DFT results

amorphous InGaZnO4 (cooled at 3 K/ps), H atom (of a hydroxyl; nearest O at 1.004 and 1.68 Å; its O has Zn at 2.01 Å (which has 4 O), Zn at 2.03 Å (4 O), In at 2.19 Å (6 O)) at interstitial H (charge +1; as a hydroxyl; nearest metals Zn at 2.4 Å, Zn at 2.4 Å, In at 2.6 Å, Zn at 2.7 Å and In at 2.9 Å) by LAK on r2SCAN geometries (remark: such values missed their lab check, which had only other elements; a learned potential made the glass) -> quadrupole coupling C_Q of ²H 0.182 MHz, field-gradient asymmetry η 0.02